According to rev-vdW-DF2, Ge4SSe2Te [Pm, monoclinic] has an E_f of -0.22 eV atom⁻¹.

According to PW91, ordered W0.5Mo0.5N [P3m1, trigonal] has an electronic density of states near the Fermi level (within about 0.4 eV) of 0.398 states/eV per atom.

At the r2SCAN level, ordered Ge0.25Si0.75 [P2/m, monoclinic] (+0.8% biaxial strain parallel to (001)) shows a calculated E_gap of 0.47 eV.

At the RPBE level, Ga2AlPAs2 [Imm2, orthorhombic] (-1% biaxial strain parallel to (001)) shows a harmonic average of the effective mass of holes over crystal directions of 0.162 m0, a strain energy of 1.661 meV/atom and a mean biaxial stress (tension positive) of -1.140 GPa.

At the PBE+D3(BJ) level, Bi5SbSe6 [P3m1, trigonal] shows an E_f of -0.33 eV atom⁻¹.

According to GLLB-SC, ilmenite NaBiO3 [R-3, rhombohedral] (remark: doubtful) has a harmonic average of the effective mass of holes over crystal directions of 3.659 m0.

At the PBEsol level, TiTaC [R3m, rhombohedral] shows an E_f of -0.63 eV atom⁻¹.

According to r2SCAN, SnSi5C6 [P3m1, trigonal] (+1.5% biaxial strain parallel to (10-10)) has a strain energy of 7.792 meV/atom and a mean biaxial stress (tension positive) of 7.334 GPa.

According to PBEsol, Hf3NbTi2N6 [C2/m, monoclinic] has an electronic density of states near the Fermi level (within about 0.4 eV) of 0.411 states/eV per atom.

According to GW (G0W0 from PBE), ordered GaSe0.25S0.75 [Pm, monoclinic] has a calculated E_gap of 2.62 eV.

According to PBEsol, In4Ga2Sb3As3 [Cm] has an E_f of -0.12 eV atom⁻¹.

At the PBE+D3(BJ) level, Nb3MoS8 [Cm, monoclinic] (+2.4% (100) biaxial strain, out-of-plane dimension fixed) shows an average distance from each atom to its closest neighbor of 2.452 angstrom, a minimum first-shell distance around Nb of 2.429 angstrom and a distance from niobium to the furthest atom in its first coordination sphere of 2.505 angstrom.

Experiment gives Tl2Ba2CuO6 (I4/mmm) a = 3.86, c = 23.24 Å (tetragonal) and a density of 8.06 g/cm³. At the PBEsol level, Tl-2201 (Tl2Ba2CuO6) [I4/mmm, tetragonal] shows a lattice constant a of 3.830 angstrom, a lattice parameter c of 23.47 angstrom, a density of 8.131 g/cm³, an average distance from each atom to its closest neighbor of 2.117 angstrom, a minimum first-shell distance around Cu of 1.915 angstrom and a distance from copper to the furthest atom in its first coordination sphere of 1.915 angstrom.

At the PBE level, ordered Ga0.5Al0.5P [R3m, rhombohedral] shows an atomic volume of 20.9 Å³ per atom.

According to PBEsol, ordered Mg0.5Zn0.5O [Pmmn, orthorhombic] (+2% biaxial strain parallel to (010)) has an atomic volume of 9.8 Å³ per atom.

According to r2SCAN, ordered Al0.25In0.75N [Cm, monoclinic] has an atomic volume of 14.2 Å³ per atom.

In experiments on GaAs (F-43m), the band gap is 1.43 eV (bulk). At the GW (G0W0 from PBE) level, cubic GaAs shows a calculated E_gap of 1.34 eV.

According to PBEsol, CoCuGeSi [Pm, monoclinic] has an atomic volume of 12.9 Å³ per atom.

According to AM05, Al2NP [R-3m, rhombohedral] (+1.5% uniaxial deformation along [1-100]) has an electronic density of states near the Fermi level (within about 0.2 eV) of 0.205 states/eV per atom and a mean Fermi speed of 8.134 10⁵ m/s.

According to LDA, In6AlSb7 [I-4m2, tetragonal] has a density of 5.644 g/cm³, an average distance from each atom to its closest neighbor of 2.769 angstrom, a lattice constant a of 4.551 angstrom, a lattice parameter c of 44.55 angstrom and an average distance from the Sb site to its 4 nearest neighbors of 2.777 angstrom.

At the PET-OMat-S (machine-learned potential) level, YNiO3 [Pnma, orthorhombic] shows an atomic volume of 10.9 Å³ per atom.

According to PBE, La2AlLuO6 [Pm, monoclinic] (+1.6% (001) biaxial strain, out-of-plane dimension fixed) has a calculated E_gap of 3.32 eV.

According to MACE-MPA-0 (machine-learned potential), La3Y3TaNbSe14 [P1, triclinic] has a softest optical mode frequency at q = 0 (negative if unstable) of 30.59 1/cm.

According to PET-OMat-S (machine-learned potential), ThPtPb [P-62m, hexagonal] has a softest optical mode frequency at q = 0 (negative if unstable) of 22.58 1/cm.